Calculated properties

Crystal	Symmetry	Method	E<sub>f</sub> [eV atom⁻¹]
AsCuF<sub>7</sub>Sr	P6<sub>3</sub>mc, no. 186	DFT-r2SCAN	-2.51
B<sub>2</sub>Be<sub>15</sub>C<sub>6</sub>Si	P-4m2, no. 115	DFT-r2SCAN	-0.19
CaCu<sub>2</sub>O<sub>3</sub>	C2/c, no. 15	r2SCANh	-1.58
Ni<sub>5</sub>Pd<sub>3</sub>	P4/mmm, no. 123	DFT-r2SCAN	0.04